{"compound": "Y2CuAu4Al3", "space_group": "P-4m2, No. 115", "method": "r²SCAN", "enthalpy of formation [eV per atom]": -0.67}
{"compound": "α1-chromium(II) diphosphate", "method": "r2SCAN+U", "enthalpy of formation [eV per atom]": -2.33}
{"compound": "PdAu2Ga8", "space_group": "C2/m, No. 12", "method": "r²SCAN", "enthalpy of formation [eV per atom]": -0.16}
{"compound": "C8H13Cl2N5O4Zn", "space_group": "P-1, No. 2", "method": "r2SCAN+rVV10", "enthalpy of formation [eV per atom]": -0.49}
{"compound": "Ba3Fe2NbO9", "space_group": "P-3m1, No. 164", "method": "r2SCAN+U", "enthalpy of formation [eV per atom]": -2.67}
{"compound": "Nb5Mo4Rh", "space_group": "P4/mmm, No. 123", "method": "r²SCAN", "enthalpy of formation [eV per atom]": -0.18}
{"compound": "La2Ni2Sn", "space_group": "P4/mbm, No. 127", "method": "r²SCAN", "enthalpy of formation [eV per atom]": -0.51}
{"compound": "K3SrCd2Cl9", "space_group": "P-3m1, No. 164", "method": "r2SCAN+rVV10", "enthalpy of formation [eV per atom]": -2.02}
{"compound": "Rh6Ga5Al", "space_group": "Immm, No. 71", "method": "r²SCAN", "enthalpy of formation [eV per atom]": -0.80}
{"compound": "MgPd2In", "space_group": "Fm-3m", "method": "r²SCAN", "enthalpy of formation [eV per atom]": -0.70}
{"compound": "Cs2AgCdCl5", "space_group": "Cmc21, No. 36", "method": "r2SCAN+rVV10", "enthalpy of formation [eV per atom]": -1.66}
{"compound": "AgIn2Ga5", "space_group": "P21/m, No. 11", "method": "r²SCAN", "enthalpy of formation [eV per atom]": 0.07}
{"compound": "Ba4Bi3NiO12", "space_group": "Im-3m", "method": "r2SCAN+U", "enthalpy of formation [eV per atom]": -2.01}
{"compound": "Pr2Zn5Sn", "space_group": "Cmcm, No. 63", "method": "r²SCAN", "enthalpy of formation [eV per atom]": -0.51}
{"compound": "Sr2TiRuO6", "space_group": "I4/m, No. 87", "method": "r²SCAN", "enthalpy of formation [eV per atom]": -2.77}
{"compound": "Ca2GaSnN", "space_group": "P21/m, No. 11", "method": "r²SCAN", "enthalpy of formation [eV per atom]": -0.78}